Simulation summary

* uncovered (111) face of rhodium, band of the skeletal bend at CH bonded to two C and Co (mixed with the antisymmetric Co-C stretch of CH bonded to two C and Co; 2 modes per cell) at the reacting site after the step CoCp(CO)2 → Co(C5H5)(CO)* + CO*, supercell cross-section 1.0 nm²: r2SCAN+rVV10 (remark: the product may have lower forms) share of the named motion in the band 73 %
* O-site F in amorphous In-Zn mixed oxide ([In]:[Zn] = 1:1), site: O, original coordination: 4 In (2.10, 2.14, 2.17, 2.18 Å): DD-PBE0 (remark: a learned potential made the glass; not checked against measurements; one site in one model) Fermi level, counted upwards from the conduction band minimum, at which the ion takes two electrons and parts into a neutral O vacancy and a distant ion (charge +1) 0.32 eV
* ferroelectric orthorhombic HfO2, (Sc_Hf–H_i) defect complex, charge 0, C1 symmetry, local vibrational mode: the highest of 3, mainly a stretch of O-H: HSE06 at r2SCAN's lattice harmonic wavenumber 3694 cm-1
* monoclinic-phase (001) HfO2 on top of a-SiO2, Si atom (bonded to 4 O at 1.59 to 1.81 Å; 3.5 Å from the defect's centre; 1.8 Å into the amorphous SiO2 from the interface) at an O vacancy with added 2 H (charge +4; 0.5 Å into the amorphous SiO2 from the interface) in a stack: r2SCAN ΔSCF on HSE06 geometries (remark: atoms' shifts narrowly missed their lab check; one small model of the interface; atoms move off their sites; the passivant doesn't stay bonded at the defect; the frozen core made Si's shifts 12% too large in test molecules) core-level Si 2p binding-energy shift (relative to the mean line inside the amorphous SiO2 without the defect) 1.65 eV
* α-Al2O3 (space group #167), (C_Al–Ga_Al) defect complex, charge +2, spin 1/2, about C1 symmetry, nucleus: O with 3 Al at 1.77 to 1.87 Å, 2.74 Å from the atom with the most spin: DD-PBE0 on HSE06 geometries isotropic ¹⁷O hyperfine coupling a -3.91 MHz, axial ¹⁷O hyperfine coupling b (A∥ = a + 2b) -3.18 MHz, quadrupole coupling eQVzz/h of ¹⁷O 3.83 MHz, net spin on the atom (in its Voronoi cell) 0.016 electrons
* V_O–2H complex near the o-Hf0.5Zr0.5O2(100)/a-Al2O3 interface, 0.0 Å deep in a-Al2O3, measured from interface 1: HSE06 (remark: one site in one model; this method missed its lab check) transition level above valence band of orthorhombic Hf0.5Zr0.5O2 (+2/0) 4.09 eV
* bare (010) β-Ga2O3, C atom (in C4H12NSi; bonded to 3 H and N; 2.3 Å above the adsorbate-free surface's top heavy atom) of reacted SiMe2(NMe2)2 (split into C4H12NSi (on Ga and O) and C2H6N (on Ga)), surface concentration Γ = 0.73 nm⁻²: PBEsol ΔSCF on r2SCAN+rVV10 geometries (remark: not checked against measurements; the surface is metastable, as it has a lower form; other products may be lower) core-level C 1s binding-energy shift (relative to C bonded to 3 H and N in gaseous SiMe2(NMe2)2) 0.25 eV
* polar orthorhombic (Pca21) ZrO2 with uncompensated vacancies on 1.56% of the O sites, (001) film at +2% biaxial strain, Zr32O63 cell, uniform polarization reversal with the polar and spacer layers swapping roles: r²SCAN (remark: the same calculation in r2SCAN+rVV10 missed its lab check; real films switch at far lower fields) intrinsic coercive field from the path's steepest slope (forward) 26.5 MV/cm, intrinsic coercive field from the path's steepest slope (backward) 21.1 MV/cm